Simulation summary

Q: What does HSE06+D3(BJ) give for Co substituting for W in 2H-WS2 in P63/mmc (1 in 8) (remark: doubtful)?
A: The net spin magnetic moment per cell is 3 Bohr magnetons.

Q: What does PBEsol give for a N-for-O substitution (site 1 of 2) in Sr2MnAsO6 in I4/m (sublattice concentration 1/24)?
A: The net spin magnetic moment per cell is 15 Bohr magnetons and the largest atomic spin magnetic moment is 3.093 Bohr magnetons.

Q: What does AK13 give for a neutral V interstitial in V2CrGaO6 in R3 (40-atom cell)?
A: The net spin magnetic moment per cell is 9.002 Bohr magnetons and the largest atomic spin magnetic moment is 2.778 Bohr magnetons.

Task: estimate the MS0 result for a neutral In self-interstitial in InAl5As6 in R3 (24-atom supercell, elemental reference states) (remark: doubtful: it includes the strain energy of another functional's geometry).
Answer: formation energy E_f 3.91 eV